Calculated properties

r²SCAN with HSE06 band edges predicts that a Cl-on-O substitution in K3(CO3)F (R-3c, rhombohedral) (at the defect's most favorable μ limit) has a formation energy with Fermi level in mid gap of 2.90 eV.